a rock-salt ThP(100) contact on rhombohedral CuAlO₂(011̄2) was studied in r²SCAN+rVV10 with HSE06 band edges (remark: this method failed a lab check: a barrier's change between two metals on one substrate), where its n-type Schottky barrier height equals 0.82 eV and its p-type Schottky barrier height equals 2.68 eV. R-3m YOF(0001) on P63/mmc Co(0001) was studied in r²SCAN+rVV10 (remark: this method missed its lab check), where its high-frequency relative permittivity ε_∞ of the film normal to the interface equals 3.11. Within r²SCAN, the PdBi₂/AlGaN₂(0001̄) metal-semiconductor junction is found to have an areal energy density of the interface of 2.12 J/m². a fcc Ag(100) contact on tetragonal InGaSb₂(001) [zincblende (100)] was studied in r²SCAN+rVV10 with HSE06 band edges (remark: this method failed a lab check: a barrier's change between two metals on one substrate), where its n-type Schottky barrier height equals 0.11 eV and its p-type Schottky barrier height equals 0.01 eV. I4/mmm TiAl3(101) on P-3m1 MgI2(0001) was studied in r²SCAN+rVV10 (remark: this method failed a lab check: work of separation), where its work of interfacial separation equals 0.23 J/m². amorphous SiO₂/largely crystalline HfO₂ with a layer of Al-Ce oxide containing 50% Al and 50% Ce at a coverage of 10.9×10¹⁴ cations/cm² was studied in r²SCAN (remark: a learned potential made the glass; this method failed its lab check), where its ΔV_th equals -0.475 V, its thickness added by the inserted layer equals 3.705 angstrom and its energy per cation with respect to the bulk crystalline oxide equals 0.442 eV. the cubic AlAs(110)/tetragonal Na₂HgO₂(110) interface was studied in r²SCAN+rVV10 with HSE06 band edges, where its valence band offset E_v(AlAs) − E_v(Na₂HgO₂) equals 2.65 eV and its conduction band offset E_c(AlAs) − E_c(Na₂HgO₂) equals 1.84 eV. Within r²SCAN, the Al/4H-SiC(0001) metal-semiconductor junction is found to have an areal energy density of the interface of 1.52 J/m². Ga(010) deposited on N-terminated tungsten carbide-type TaN(0001) was studied in r²SCAN+rVV10, where its work of separation (WoS) equals 2.85 J/m², its contact angle θ equals 0 ° and its vertical distance across the interface equals 1.48 angstrom. the tetragonal ZnGeAs₂(110)/tetragonal Ga₂AsP(112) [zincblende (110)] interface, lattice match 2 was studied in r²SCAN+rVV10, where its work of separation (WoS) equals 1.75 J/m², its distance between the closest film and substrate atoms equals 2.33 angstrom and its interface dipole energy equals 0.00 eV. Cu(001) deposited on B-terminated HfB₂(0001) was studied in r²SCAN+rVV10, where its work of separation (WoS) equals 4.07 J/m², its work of adhesion W_ad (at most 2γ_metal) equals 4.04 J/m², its contact angle θ equals 0 ° and its vertical distance across the interface equals 1.81 angstrom. the cubic GaSb(100)/rock-salt LiI(100) interface was studied in r²SCAN+rVV10 with HSE06 band edges, where its valence band offset E_v(GaSb) − E_v(LiI) equals 2.29 eV and its conduction band offset E_c(GaSb) − E_c(LiI) equals -2.06 eV. the hexagonal Ti(101̄0)/cubic InSb(110) interface was studied in r²SCAN+rVV10, where its shortest nearest-neighbor distance across the interface equals 2.76 angstrom and its interface dipole potential equals -0.38 eV. Within r²SCAN+rVV10, the cubic InP(110)/orthorhombic Y₃TaO₇(100) interface is found to have a work of interfacial separation of 0.94 J/m², a shortest nearest-neighbor distance across the interface of 2.19 angstrom and an interface dipole potential of 1.95 eV. the orthorhombic PbZrO₃(001)/orthorhombic Sb₂S₃(100) interface was studied in r²SCAN+rVV10 with HSE06 band edges, where its valence band offset E_v(PbZrO₃) − E_v(Sb₂S₃) equals -0.56 eV and its conduction band offset E_c(PbZrO₃) − E_c(Sb₂S₃) equals 1.19 eV. Within r²SCAN+rVV10, the chalcopyrite CuAlTe₂(110)/zinc-blende AlSb(110) interface (remark: this method missed its lab check) is found to have a conduction band offset E_c(CuAlTe₂) − E_c(AlSb) of 0.28 eV.